First-principles data

DFT-HSE06 predicts that orthorhombic LaYPt2 (No. 38) (remark: doubtful: it includes the strain energy of another functional's geometry) has an E_f of -1.33 eV per atom.
DFT-r2SCAN gives SnSiO4 (P63) an E_f of -2.22 eV per atom.
DFT (LDA) gives rhombohedral Mg4NiAu2 (No. 166) (remark: doubtful: it includes the strain energy of another functional's geometry) an E_f of -0.44 eV per atom.
r2SCAN+SOC predicts that tetragonal Nb2MoZn (No. 123) (remark: doubtful: it includes the strain energy of another functional's geometry) has an E_f of -0.09 eV per atom.
DFT-HSE06 gives hexagonal Lu3Au5 (No. 189) an E_f of -0.82 eV per atom.
DFT (LDA) predicts that tetragonal Sr4Ca4SiGe3 (No. 107) (remark: doubtful: it includes the strain energy of another functional's geometry) has an E_f of -0.56 eV per atom.
DFT-HSE06 predicts that Hf2Nb2Zn (I4/mmm) (remark: doubtful: it includes the strain energy of another functional's geometry) has an E_f of -0.09 eV per atom.
LAK gives rhombohedral Mg3Rh3In (No. 166) (remark: doubtful: it includes the strain energy of another functional's geometry) an E_f of -0.51 eV per atom.
r2SCAN+D3(BJ)-ATM gives hexagonal Sc5Bi3S (No. 193) an E_f of -1.12 eV per atom.
SevenNet-0 (machine-learned potential) gives trigonal Cs2KI3 (No. 164) an E_f of -1.66 eV per atom.
DFT (LDA) gives a sheet of Ta2Te2Se (C2/m) (1 layer) (remark: doubtful: it includes the strain energy of another functional's geometry) an E_f of -0.36 eV per atom.
DFT-HSE06 gives monoclinic Mg3La4Co2 (No. 10) (remark: doubtful: it includes the strain energy of another functional's geometry) an E_f of 0.02 eV per atom.